crystal & symmetry & method & Hill shear modulus [GPa] & Hill-averaged Young's modulus [GPa] & C$_{11}$ [GPa] & C$_{12}$ [GPa] & C$_{13}$ [GPa] & C$_{33}$ [GPa] \\
\hline
nickel lead fluoride NiPbF$_{6}$ & R$\bar{3}$ & PBEsol & 25.12 & 58.82 & 53.62 & -1.21 & 29.10 & 80.79 \\
Tl$_{2}$BaSe$_{2}$O$_{8}$ & R$\bar{3}$m & SevenNet-0 (machine-learned potential) & 2.72 & 7.65 & 25.11 & 23.41 & 5.67 & 14.24 \\
FeCo4AgGa2 & P4/mmm & MACE-MPA-0 (machine-learned potential) & 53.37 & 144.6 & 275.0 & 78.54 & 157.1 & 169.1 \\
L11 CuPt & - & EAM (force field) & 49.83 & 137.5 & 289.5 & 167.3 & 130.8 & 278.1 \\